DFT results

In1 Mg2 Sn1 Sr1 (space group I4mm), (1 0 0) facet, film 4.7 angstroms in thickness by DFT-PBEsol → density of states within about 0.2 eV of the Fermi level 0.524 states/eV per atom
Al3 Cu2 Ni1 Y3 (space group P-62m) by DFT-PBEsol → formation energy -0.52 eV per atom